| crystal | case | functional | remark | Hf 4f7/2 chemical shift referenced to the substrate's own Hf 4f7/2 line [eV] |
|---|---|---|---|---|
| clean m-HfO2(-111) | surface Hf atom (bonded to 6 O, and to N of the adsorbate; 1.3 Å below the adsorbate-free surface's top heavy atom) beside intact adsorbed pyridine, adsorption density 0.76 nm⁻² | HSE06 ΔSCF on r2SCAN+rVV10 geometries | its lab check passed, but had no case like this; less sure for a transition metal in a compound | 0.05 |